Computed values

formula & symmetry & case & functional & remark & surface energy [J/m2] \\
\hline
MgZr3C2 & P63/mmc & (0001) surface & r²SCAN & - & 1.21 \\
pyrochlore yttrium hafnate & - & (110) surface & r²SCAN & - & 1.45 \\
AlTi2O5 (aluminum titanium oxide) & C2/m, No. 12 & (101) surface & r²SCAN & - & 0.83 \\
Ti6Ga2N & P-3m1 & (10-10) surface & r²SCAN & - & 1.89 \\
In2HgGeAs4 & I-42m, No. 121 & (114) surface & r2SCAN+rVV10 & - & 0.72 \\
KAlSb4 (potassium aluminum antimonide) & Pnma, No. 62 & (102) surface & r²SCAN & perhaps lowered by a distortion & 0.47 \\
Li2TiO3 & C2/m & (10-1) surface & r²SCAN & - & 0.85 \\
Mo6Fe11C5 (molybdenum iron carbide) & C2/m, No. 12 & (100) surface & r²SCAN & - & 2.31 \\
intermetallic WRu3 & P-6m2, No. 187 & (10-10) surface & r²SCAN & - & 2.87 \\
intermetallic Ti3MnCo4 & Im-3m, No. 229 & (111) surface & r²SCAN & - & 2.67 \\
Hf2CuGe2 (hafnium copper germanide) & C2/m, No. 12 & (31-1) surface & r²SCAN & - & 1.62 \\
ThWB4 (thorium tungsten boride) & Cmmm, No. 65 & (010) surface & r²SCAN & - & 2.33 \\